Ca2SnO4 (No. 55), P replacing O (4-fold site), 1 in 16 | DFT (PBEsol) | substitution energy 6.1 eV
(100)-oriented Al2O3 surface (No. 36), 14.6 Å film | DFT (PBEsol) | ionization energy 8.6 eV
BaSiSe3 (No. 12) | PET-OMAD-S (machine-learned potential) | energy of formation -1.1 eV/atom
V3MnGa2C2 (No. 156), neutral interstitial H atom, 32-atom cell, from the pure elements | r2SCAN+rVV10 (remark: doubtful: it includes the strain energy of another functional's geometry) | defect formation energy 0.5 eV
Mg2CuInSe4 (No. 8), Hf replacing In, 1 in 6 | HSE06 hybrid DFT (remark: doubtful: it includes the strain energy of another functional's geometry) | substitution energy -0.3 eV
(001)-oriented GaS surface (No. 58), 10.9 Å film | DFT (PBEsol) | calculated smallest direct gap 1.529 eV; vs measured: bulk GaS (hexagonal, P63/mmc): smallest direct gap 3.05 eV
CsCl-type TiRu, Cd replacing Ti, 1 in 16 | rev-vdW-DF2 | density of states within about 0.4 eV of the Fermi level 0.306 states/eV per atom
(001)-oriented Ca2LaCu4Ga2 surface (No. 12), 16.1 Å film | r2SCAN meta-GGA | surface energy 0.8 J/m2
NbPd2, (010) film, about 10 Å thick, with Ni for the outermost Pd | DFT (PBEsol) | work function 4.3 eV
Cs2AuCuSe2 (No. 12) | r2SCAN meta-GGA | mean electron mass 0.40 m_e
CoC4N2H4Cl2, As replacing C in a sheet, 1 in 8 | DFT (PBEsol) | net spin moment of the cell 1 μB | largest spin moment on one atom 1.004 μB
TaWS4 (No. 59), nanosheet, 1 layer | r2SCAN+D3(BJ)+SOC | cleavage energy 0.5 J/m2
CdZnO2 (No. 160), neutral Zn-site vacancy (site 2 of 2), 32-atom cell | N12 | net spin moment of the cell 1.998 μB | largest spin moment on one atom 0.404 μB
PtSiS, film with its surfaces parallel to the (100) planes, about 9 Å thick, with Te for the outermost S | MS-B86bl | calculated band gap 0.2 eV
NbSiSe (P4/nmm), Zn substituting for Si, 1 in 8 | PET-OMat-S (machine-learned potential) (remark: doubtful: it includes the strain energy of another functional's geometry) | substitution energy 0.6 eV
(010)-oriented Rb2ZnGe surface (No. 63), 11.8 Å film | DFT (PBEsol) | surface energy 0.4 J/m2
TiSiO4 (No. 14) | HISS | calculated smallest direct gap 4.045 eV
Y6As5S (No. 12), neutral S interstitial, 36-atom cell | LDA (VWN) | density of states within about 0.4 eV of the Fermi level 0.166 states/eV per atom
SrYCuSeTe2 (No. 63), Ni replacing Cu, 1 in 6 | DFT (PBEsol) (remark: doubtful) | net spin moment of the cell 0.226 μB | largest spin moment on one atom 0.140 μB
CaS2C2O6F6 (No. 148) | rVV10 | mean electron mass 0.91 m_e
YAu2Al3 (No. 191), neutral Al-site vacancy, 54-atom cell | r2SCAN meta-GGA | mean outward shift of the defect site's first shell of neighbours -0.112 Å | largest shift of a host atom 0.170 Å
Ba8Bi5Se (No. 82), neutral Ba-site vacancy (9-fold site), 28-atom cell, from the pure elements | PET-OMAD-S (machine-learned potential) | defect formation energy 3.3 eV
Cu6BiO8 (No. 225), neutral interstitial C atom, 30-atom cell, from the pure elements | r2SCAN+D3(BJ) | defect formation energy 0.9 eV
D019 Co3Pt | r2SCAN meta-GGA | density of states within about 0.2 eV of the Fermi level 0.560 states/eV per atom | spin polarisation near the Fermi level -53.45 % | largest spin moment on one atom 2.019 μB
FeIr2 (No. 164), Ru replacing Fe, 1 in 9 | r2SCAN meta-GGA | lattice constant a 2.699 Å | lattice constant c 6.496 Å | mean distance from the doped site to its 12 nearest neighbours 2.655 Å | change in volume per atom 0.364 %
SrZnO2 (No. 152), neutral Sr-site vacancy, 36-atom cell | r2SCAN+D3(BJ)-ATM | net spin moment of the cell 1.999 μB | largest spin moment on one atom 0.171 μB
(100)-oriented Y2NBi surface (No. 129), 9.0 Å film | r2SCAN+rVV10 | ionization energy 3.4 eV
Sr3RuSb2O6 (No. 164) | BLYP (remark: doubtful: it includes the strain energy of another functional's geometry) | energy of formation -1.7 eV/atom
HfNH (No. 216) | r2SCAN meta-GGA | energy of formation -1.4 eV/atom
Ge2O3, Se replacing O in a sheet, 1 in 18 | HSEsol | calculated widest gap near the Fermi level 4.199 eV | calculated gap between filled and empty levels 4.199 eV
TaNb2Mo3 (No. 38) | MS-B86bl (remark: doubtful: it includes the strain energy of another functional's geometry) | energy of formation -0.1 eV/atom
(110)-oriented monoclinic Pt3Si surface, 13.6 Å film | r2SCAN meta-GGA | surface energy 1.5 J/m2